Σ3 (11-1)/(-1-15)[1-10] asymmetric tilt grain boundary in rock-salt HfN; DFT-r2SCAN; shortest hafnium-hafnium distance: 3.06 Å; shortest Hf-N contact: 2.10 Å; shortest nitrogen-nitrogen distance: 3.02 Å